First-principles data

crystal; system; functional; ΔE_sub [eV]
eta2-AlCu; Pd(Al) center (next to 5 Al and 6 Cu), substituted fraction x = 1/15; PET-MAD-S 1.6 (machine-learned potential); -0.3